Calculated properties

[RPBE on rescaled r2SCAN geometries] CoSi in P213, self-supporting film (orientation (110), thickness 0.62 nm), 12 atomic layers, both faces Si-terminated and cut 0.58 Å above the next Co/Si layer, with 3.7 H atoms/nm² adsorbed in an ordered layer on the top face, 300 K, current along [1-10] (remark: not checked against measurements; functionals differ widely on its moments): ballistic conductance per unit width at E − EF = -0.2 eV = 2.38 G₀/nm, ballistic conductance per unit width at E − EF = -0.1 eV = 2.30 G₀/nm, ballistic conductance per unit width at E − EF = +0.1 eV = 2.67 G₀/nm, ballistic conductance per unit width at E − EF = +0.2 eV = 2.77 G₀/nm
[RPBE on rescaled r2SCAN geometries] CoSi2 in Fm-3m, free-standing 1.13 nm thick (110) film, 6 atomic layers, with 5 N atoms/nm² adsorbed in an ordered layer on the top face, 300 K, current along [1-10] (remark: not checked against measurements): G_ball/W = 7.11 G₀/nm, ballistic conductance per unit area = 0.482 ×10¹⁵ S/m², bulk-normalized ballistic conductance per area = 0.616, CRTA conductivity divided by the bulk value at identical τ = 0.365, ballistic conductance relative to the clean film along the same crystal direction = 0.762
[RPBE on rescaled r2SCAN geometries] Ru in P63/mmc, self-supporting film (orientation (11-20), thickness 0.68 nm), 5 atomic layers, with 5 O atoms/nm² adsorbed in an ordered layer on the top face, 300 K, current along [1-100] (remark: not checked against measurements; functionals differ widely on its moments): G_ball/W = 5.00 G₀/nm, ballistic conductance per unit area = 0.566 ×10¹⁵ S/m², bulk-normalized ballistic conductance per area = 0.409, CRTA conductivity divided by the bulk value at identical τ = 0.101, majority-spin fraction of the ballistic conductance = 52 %, ballistic conductance relative to the clean film along the same crystal direction = 0.634
[r²SCAN] TiSi2 in Fddd, free-standing 1.24 nm thick (111) film, with a the shortest axis and c the longest, 20 atomic layers, both faces Si-terminated and cut 0.28 Å above the next Si layer, with 4.4 F atoms/nm² adsorbed in an ordered layer on the top face, 300 K, current along [1-10] (remark: not checked against measurements): ballistic conductance per unit width at E − EF = -0.2 eV = 6.87 G₀/nm, ballistic conductance per unit width at E − EF = -0.1 eV = 6.93 G₀/nm, ballistic conductance per unit width at E − EF = +0.1 eV = 6.31 G₀/nm, ballistic conductance per unit width at E − EF = +0.2 eV = 5.83 G₀/nm
[PBEsol + non-self-consistent spin-orbit coupling on rescaled r2SCAN geometries] Au in Fm-3m, free-standing 5 nm thick (111) film, 21 atomic layers, 300 K, current along [1-21] (remark: not checked against measurements): ballistic conductance per unit width at E − EF = -0.2 eV = 52.7 G₀/nm, ballistic conductance per unit width at E − EF = -0.1 eV = 53.3 G₀/nm, ballistic conductance per unit width at E − EF = +0.1 eV = 54.3 G₀/nm, ballistic conductance per unit width at E − EF = +0.2 eV = 54.5 G₀/nm
[RPBE on rescaled r2SCAN geometries] HfN in Fm-3m, self-supporting film (orientation (111), thickness 2.99 nm), 23 atomic layers, both faces Hf-terminated, 300 K, current along [10-1] (remark: not checked against measurements; a slightly lower magnetic state may exist): ballistic conductance per unit width at E − EF = -0.2 eV = 25.6 G₀/nm, ballistic conductance per unit width at E − EF = -0.1 eV = 25.9 G₀/nm, ballistic conductance per unit width at E − EF = +0.1 eV = 27.6 G₀/nm, ballistic conductance per unit width at E − EF = +0.2 eV = 28.1 G₀/nm
[RPBE on rescaled r2SCAN geometries] TaC in Fm-3m, self-supporting film (orientation (100), thickness 0.45 nm), 2 atomic layers, 300 K, current along [001] (remark: not checked against measurements): ballistic conductance per unit width at E − EF = -0.2 eV = 5.20 G₀/nm, ballistic conductance per unit width at E − EF = -0.1 eV = 5.27 G₀/nm, ballistic conductance per unit width at E − EF = +0.1 eV = 5.95 G₀/nm, ballistic conductance per unit width at E − EF = +0.2 eV = 5.98 G₀/nm
[PBEsol on rescaled r2SCAN geometries] Ta2Si in I4/mcm, self-supporting film (orientation (100), thickness 1.03 nm), 10 atomic layers, both faces Si-terminated, 300 K, current along [001] (remark: not checked against measurements): ballistic conductance per unit width at E − EF = -0.2 eV = 8.13 G₀/nm, ballistic conductance per unit width at E − EF = -0.1 eV = 7.72 G₀/nm, ballistic conductance per unit width at E − EF = +0.1 eV = 6.98 G₀/nm, ballistic conductance per unit width at E − EF = +0.2 eV = 7.35 G₀/nm
[RPBE on rescaled r2SCAN geometries] NbAs in I41md, free-standing 0.68 nm thick (112) film, 6 atomic layers, unlike faces with the top one Nb-terminated, with 3.2 N atoms/nm² adsorbed in an ordered layer on the top face, 300 K, current along [1-10] (remark: not checked against measurements; functionals differ widely on its moments): G_ball/W = 1.69 G₀/nm, ballistic conductance per unit area = 0.191 ×10¹⁵ S/m², bulk-normalized ballistic conductance per area = 3.17, CRTA conductivity divided by the bulk value at identical τ = 0.841
[r²SCAN] PtAl2 in Fm-3m, self-supporting film (orientation (110), thickness 2.92 nm), 14 atomic layers, 300 K, current along [001] (remark: not checked against measurements): ballistic conductance per unit width at E − EF = -0.2 eV = 27.8 G₀/nm, ballistic conductance per unit width at E − EF = -0.1 eV = 27.9 G₀/nm, ballistic conductance per unit width at E − EF = +0.1 eV = 25.2 G₀/nm, ballistic conductance per unit width at E − EF = +0.2 eV = 27.0 G₀/nm
[RPBE on rescaled PBEsol geometries] Co in Fm-3m, free-standing 1.1 nm thick (110) film, 9 atomic layers, 300 K, current along [001] (remark: not checked against measurements; a lower magnetic state may have been missed): ballistic conductance per unit width at E − EF = -0.2 eV = 17.3 G₀/nm, ballistic conductance per unit width at E − EF = -0.1 eV = 18.8 G₀/nm, ballistic conductance per unit width at E − EF = +0.1 eV = 19.2 G₀/nm, ballistic conductance per unit width at E − EF = +0.2 eV = 18.9 G₀/nm
[PBEsol on rescaled r2SCAN geometries] Ni2Al3 in P-3m1, self-supporting film (orientation (10-10), thickness 0.42 nm), 4 atomic layers, both faces Al-terminated, 300 K, current along [0001] (remark: not checked against measurements; very sensitive to the Fermi level): G_ball/W = 0.812 G₀/nm, ballistic conductance per unit area = 0.151 ×10¹⁵ S/m², bulk-normalized ballistic conductance per area = 0.327, CRTA conductivity divided by the bulk value at identical τ = 0.189
[RPBE on rescaled r2SCAN geometries] Ru2Al3 in I4/mmm, self-supporting film (orientation (110), thickness 1.09 nm), 5 atomic layers, 300 K, current along [1-10] (remark: not checked against measurements): ballistic conductance per unit width at E − EF = -0.2 eV = 7.12 G₀/nm, ballistic conductance per unit width at E − EF = -0.1 eV = 5.98 G₀/nm, ballistic conductance per unit width at E − EF = +0.1 eV = 5.66 G₀/nm, ballistic conductance per unit width at E − EF = +0.2 eV = 4.99 G₀/nm
[RPBE on rescaled r2SCAN geometries] TaAs in I41md, self-supporting film (orientation (001), thickness 0.59 nm), 4 atomic layers, unlike faces with the top one Ta-terminated, with 8.4 N atoms/nm² adsorbed in an ordered layer on the top face, 300 K, current along the less conductive in-plane <100> axis (remark: not checked against measurements): G_ball/W = 4.47 G₀/nm, ballistic conductance per unit area = 0.585 ×10¹⁵ S/m², bulk-normalized ballistic conductance per area = 14.5, CRTA conductivity divided by the bulk value at identical τ = 7.74, ballistic conductance relative to the clean film along the same crystal direction = 0.969
[PBEsol on rescaled r2SCAN geometries] Cu2Al3 in P-3m1, self-supporting film (orientation (0001), thickness 2.99 nm), 30 atomic layers, both faces Al-terminated and cut 0.95 Å above the next Cu layer, 300 K, current along [11-20] (remark: not checked against measurements; run without spin, though it may be magnetic): G_ball/W = 24.2 G₀/nm, ballistic conductance per unit area = 0.626 ×10¹⁵ S/m², bulk-normalized ballistic conductance per area = 1.08, CRTA conductivity divided by the bulk value at identical τ = 0.826
[RPBE on rescaled r2SCAN geometries] CuAl2 in I4/mcm, self-supporting film (orientation (100), thickness 0.8 nm), 8 atomic layers, both faces Al-terminated and cut 1.09 Å above the next Al layer, with 3.5 H atoms/nm² adsorbed in an ordered layer on the top face, 300 K, current along [001] (remark: not checked against measurements): G_ball/W = 7.89 G₀/nm, ballistic conductance per unit area = 0.750 ×10¹⁵ S/m², bulk-normalized ballistic conductance per area = 0.664, CRTA conductivity divided by the bulk value at identical τ = 0.530, ballistic conductance relative to the clean film along the same crystal direction = 0.897